Computed values

* NbSnS₂ (No. 194), Se atom occupying a S lattice site (SeS), 1 in 16: PBEsol substitution energy E_sub 0.55 eV
* molybdenum, Fe on a lattice site (FeMo), 1 in 32: PET-OMat-S (machine-learned potential) substitution energy E_sub 0.73 eV